Simulation summary

According to GGA-PBEsol, Tl2WBr6 [Fm-3m] has a Poisson's ratio (Voigt–Reuss–Hill average) of 0.316, a longitudinal sound speed in the polycrystalline material of 2.209 km/s, an isotropic aggregate V_S of 1.147 km/s and an elastic Debye temperature θ_D of 124.6 K.
At the WC level, Li9NTe3 [Pm-3m, No. 221] shows a Poisson's ratio (Voigt–Reuss–Hill average) of 0.197, a longitudinal sound speed in the polycrystalline material of 4.484 km/s, an isotropic aggregate V_S of 2.753 km/s and an elastic Debye temperature θ_D of 349.0 K.
According to LDA, CaSnS3 [Pm-3m, No. 221] (P = 12 GPa) has a Poisson's ratio (Voigt–Reuss–Hill average) of 0.357, a longitudinal sound speed in the polycrystalline material of 6.532 km/s, an isotropic aggregate V_S of 3.083 km/s and an elastic Debye temperature θ_D of 375.1 K.
At the r²SCAN level, LaCdIn5 [P4/mmm, No. 123] shows a Poisson's ratio (Voigt–Reuss–Hill average) of 0.329, a longitudinal sound speed in the polycrystalline material of 3.222 km/s, an isotropic aggregate V_S of 1.627 km/s and an elastic Debye temperature θ_D of 180.7 K.
According to HSE, rock-salt ZnS [Fm-3m, No. 225] has a Poisson's ratio (Voigt–Reuss–Hill average) of 0.267, a longitudinal sound speed in the polycrystalline material of 5.790 km/s, an isotropic aggregate V_S of 3.264 km/s and an elastic Debye temperature θ_D of 425.8 K. Experiment gives ZnS (phase not stated) a Debye temperature of 336 K. Experiment gives ZnS (sphalerite, F-43m) a Poisson's ratio of 0.29 (CVD material), a longitudinal speed of sound of 5.36 km/s and a transverse speed of sound of 2.56 km/s.
According to AM05, vacancy-ordered double perovskite Rb2SnCl6 [Fm-3m, No. 225] (cell parameters taken from Cs2SnCl6) has a Poisson's ratio (Voigt–Reuss–Hill average) of 0.239, a longitudinal sound speed in the polycrystalline material of 2.133 km/s, an isotropic aggregate V_S of 1.250 km/s and an elastic Debye temperature θ_D of 127.5 K.
According to GGA-PBEsol, Pd3Se4 [Fd-3m, No. 227] has a Poisson's ratio (Voigt–Reuss–Hill average) of 0.430, a longitudinal sound speed in the polycrystalline material of 4.089 km/s, an isotropic aggregate V_S of 1.434 km/s and an elastic Debye temperature θ_D of 177.6 K.
At the r²SCAN level, CoMn7 [Fm-3m, No. 225] (remark: not the ground state; doubtful) shows a Poisson's ratio (Voigt–Reuss–Hill average) of 0.299, a longitudinal sound speed in the polycrystalline material of 7.497 km/s, an isotropic aggregate V_S of 4.012 km/s and an elastic Debye temperature θ_D of 612.0 K.
According to HSE, SrPd5 [F-43m, No. 216] has a Poisson's ratio (Voigt–Reuss–Hill average) of 0.361, a longitudinal sound speed in the polycrystalline material of 4.026 km/s, an isotropic aggregate V_S of 1.878 km/s and an elastic Debye temperature θ_D of 239.8 K.
According to GGA-PBEsol, Sr4SO3 [P-43m] has a Poisson's ratio (Voigt–Reuss–Hill average) of 0.428, a longitudinal sound speed in the polycrystalline material of 4.247 km/s, an isotropic aggregate V_S of 1.510 km/s and an elastic Debye temperature θ_D of 176.3 K.
At the GGA-PBEsol level, perovskite KTaO3 (Pm-3m starting model) shows a Poisson's ratio (Voigt–Reuss–Hill average) of 0.239, a longitudinal sound speed in the polycrystalline material of 7.325 km/s, an isotropic aggregate V_S of 4.290 km/s and an elastic Debye temperature θ_D of 607.0 K. In experiments on it, the Poisson's ratio is 0.27 and the Debye temperature is 594 K (cubic perovskite, from elastic constants).
At the HSE level, rock-salt InAs shows a Poisson's ratio (Voigt–Reuss–Hill average) of 0.316, a longitudinal sound speed in the polycrystalline material of 4.051 km/s, an isotropic aggregate V_S of 2.103 km/s and an elastic Debye temperature θ_D of 246.9 K. In the lab, InAs (F-43m) shows a Poisson's ratio of 0.3, a longitudinal speed of sound of 4.35 km/s and a transverse speed of sound of 2.35 km/s. In the lab, InAs (zinc blende, F-43m) shows a Debye temperature of 247 K.